Simulation summary

Compound, Symmetry, Case, Functional, Remark, Result
cubic SrGeO3, -, tungsten substitutional on germanium, a hydrogen-like model (on r2SCAN's band mass), a hydrogen-like estimate, "donor level below the CBM 0.01 eV; deepest defect transition level, from the nearer of the VBM and CBM 0.02 eV"
Li2NiSi, P63/mmc, -, r2SCAN, -, volume per atom 14.0 Å^3/atom